freestanding (100)-oriented antipolar Pbca ZrO2 thin film with a thickness of 6 cation layers, Miller indices based on a 10.1 × 5.3 × 5.1 Å unit cell, each surface carrying 1 extra O in peroxide form per 27 Å² cell / r2SCAN+rVV10 (remark: not checked against measurements) / mean interplanar spacing of cation planes 1 and 2 over both film surfaces, indexed from each surface inwards: 2.564 Å / mean interplanar spacing of cation planes 2 and 3 over both film surfaces, indexed from each surface inwards: 2.703 Å / mean interplanar spacing of cation planes 3 and 4 over both film surfaces, indexed from each surface inwards: 2.338 Å
free-standing cubic (P-43m) HfO2(111) slab with 5 cation layers, 2 F in place of one O, substitution density 2 per 44 Å² on each surface / r2SCAN+rVV10 (remark: not checked against measurements; the film left that phase as it relaxed, and what it became depends on the search) / mean interplanar spacing of cation planes 1 and 2 over both film surfaces, indexed from each surface inwards: 3.114 Å / mean interplanar spacing of cation planes 2 and 3 over both film surfaces, indexed from each surface inwards: 3.113 Å
unsupported (001) nanosheet comprising 12 cationic layers of orthorhombic Pca21-Hf0.5Zr0.5O2, polar axis [001], Hf planes alternating with Zr planes, 1×2 cell, 1 × (O²⁻ adsorbed on the + face, O²⁻ removed from the − face) per 53 Å² cell / r2SCAN+rVV10 (remark: not checked against measurements) / out-of-plane distance between metal-ion layers 1 and 2, numbered from the positively poled face: 2.562 Å / out-of-plane distance between metal-ion layers 2 and 3, numbered from the positively poled face: 2.498 Å / out-of-plane distance between metal-ion layers 3 and 4, numbered from the positively poled face: 2.503 Å / out-of-plane distance between metal-ion layers 4 and 5, numbered from the positively poled face: 2.525 Å / out-of-plane distance between metal-ion layers 5 and 6, numbered from the positively poled face: 2.525 Å / out-of-plane distance between metal-ion layers 6 and 7, numbered from the positively poled face: 2.527 Å
free-standing α-Al2O3(11-20) thin film (corundum, R-3c, 6 cation layers), planes indexed using lattice constants 4.8, 4.8, 13.0 Å, after adsorption of 1 H2O on each face of the 36 Å² cell / r2SCAN+rVV10 (remark: not checked against measurements) / mean interplanar spacing of cation planes 1 and 2 over both film surfaces, indexed from each surface inwards: 2.365 Å / mean interplanar spacing of cation planes 2 and 3 over both film surfaces, indexed from each surface inwards: 2.375 Å / mean interplanar spacing of cation planes 3 and 4 over both film surfaces, indexed from each surface inwards: 2.376 Å
(110)-cut slab of B1-AlN (Fm-3m) with 6 cationic layers and vacuum on both sides, unpassivated / r2SCAN+rVV10 (remark: not checked against measurements) / mean interplanar spacing of cation planes 1 and 2 over both film surfaces, indexed from each surface inwards: 1.188 Å / mean interplanar spacing of cation planes 2 and 3 over both film surfaces, indexed from each surface inwards: 1.579 Å / mean interplanar spacing of cation planes 3 and 4 over both film surfaces, indexed from each surface inwards: 1.322 Å
self-standing CeO2(110) film of 3 cationic layers derived from the bulk Fm-3m fluorite structure, unpassivated / r2SCAN+rVV10 (remark: not checked against measurements) / mean interplanar spacing of cation planes 1 and 2 over both film surfaces, indexed from each surface inwards: 1.796 Å
a free-standing (11-20) film of 6 cation layers cut from α (corundum, R-3c) Ga2O3, indexed on a 5.0 × 5.0 × 13.4 Å cell, bare / r2SCAN+rVV10 (remark: not checked against measurements) / mean interplanar spacing of cation planes 1 and 2 over both film surfaces, indexed from each surface inwards: 2.580 Å / mean interplanar spacing of cation planes 2 and 3 over both film surfaces, indexed from each surface inwards: 2.499 Å / mean interplanar spacing of cation planes 3 and 4 over both film surfaces, indexed from each surface inwards: 2.499 Å